First-principles data

At the r²SCAN+rVV10 level, potassium arsenide in P6₃/mmc shows a crystallographic density D_x of 2.19 g/cm3, a ΔE vs. competing phases of -95 meV per atom and a cohesive energy of 1.93 eV/atom. Measurements on it find a density of 2.14 g/cm³ (hexagonal, calculated density).

At the r²SCAN+rVV10 level, 1T-chromium disulfide shows a crystallographic density D_x of 3.73 g/cm3, a ΔE vs. competing phases of 120 meV per atom, a cohesive energy of 4.06 eV/atom and a density of states at the Fermi energy of 0.52 per eV per atom.

At the DFT (r2SCAN) level, TlAuS2 in P4/mbm shows a crystallographic density D_x of 7.67 g/cm3, a ΔE vs. competing phases of 12 meV per atom and a cohesive energy of 3.10 eV/atom.

According to DFT (r2SCAN), Hf₂ZrN₄ in I-42d has a crystallographic density D_x of 10.98 g/cm3, a ΔE vs. competing phases of 83 meV per atom and a cohesive energy of 7.14 eV/atom.

According to r²SCAN+rVV10, Cd2MnTe3 in P3m1 has a crystallographic density D_x of 5.48 g/cm3, a ΔE vs. competing phases of 14 meV per atom and a cohesive energy of 2.78 eV/atom.

According to DFT (r2SCAN), TbFeGe₂ in P2₁/m has a crystallographic density D_x of 8.18 g/cm3 and a density of states at the Fermi energy of 0.48 per eV per atom.

According to DFT (r2SCAN), HfCoGe in Pnma has a crystallographic density D_x of 11.35 g/cm3, a ΔE vs. competing phases of -75 meV per atom, a cohesive energy of 5.62 eV/atom and a density of states at the Fermi energy of 0.41 per eV per atom.

According to DFT (r2SCAN), BaSiO3 in P-1 has a crystallographic density D_x of 4.37 g/cm3, a ΔE vs. competing phases of 28 meV per atom and a cohesive energy of 6.26 eV/atom. Experiment gives BaSiO3 (P212121) a density of 4.4 g/cm³ (given as specific gravity).

According to DFT (r2SCAN), Hf₂AlSi₂ in P4/mbm has a crystallographic density D_x of 8.80 g/cm3, a ΔE vs. competing phases of 115 meV per atom, a cohesive energy of 5.70 eV/atom and a density of states at the Fermi energy of 0.62 per eV per atom.

At the optB86b-vdW level, Ge₃Se₄ in C2/m shows a crystallographic density D_x of 5.51 g/cm3, a ΔE vs. competing phases of 46 meV per atom and a density of states at the Fermi energy of 0.35 per eV per atom.

At the DFT (r2SCAN) level, RhCu₈ in I4/mmm shows a crystallographic density D_x of 9.60 g/cm3, a ΔE vs. competing phases of 7 meV per atom, a cohesive energy of 4.06 eV/atom and a density of states at the Fermi energy of 0.39 per eV per atom.

According to r²SCAN+rVV10, ordered AlSn₀.₅Ge₀.₅S₃ in Fdd2 has a crystallographic density D_x of 3.10 g/cm3, a ΔE vs. competing phases of 47 meV per atom and a cohesive energy of 4.16 eV/atom.

According to DFT (r2SCAN), Sr₂Rh in Fm-3m has a crystallographic density D_x of 4.78 g/cm3, a ΔE vs. competing phases of 94 meV per atom, a cohesive energy of 3.12 eV/atom and a density of states at the Fermi energy of 1.11 per eV per atom.

According to DFT (r2SCAN), ordered CdW₀.₅Mo₀.₅O₄ in I-4 has a crystallographic density D_x of 7.03 g/cm3, a ΔE vs. competing phases of 13 meV per atom and a cohesive energy of 5.20 eV/atom.

According to DFT (r2SCAN), CaNi4B4 in P42/n has a crystallographic density D_x of 5.65 g/cm3, a ΔE vs. competing phases of 51 meV per atom, a cohesive energy of 5.40 eV/atom and a density of states at the Fermi energy of 0.44 per eV per atom.

At the r²SCAN+rVV10 level, Tl₄SeI₂ in Pbam shows a crystallographic density D_x of 7.20 g/cm3, a ΔE vs. competing phases of 58 meV per atom and a cohesive energy of 2.70 eV/atom.